First-principles data

r2SCAN+rVV10 gives orthorhombic CsFe2Te3 in Cmcm, #63 a volumetric mass density of 5.31 g/cm³, a ΔE vs. competing phases of -37 meV atom⁻¹ and a crystal binding energy relative to isolated atoms of 3.54 eV atom⁻¹.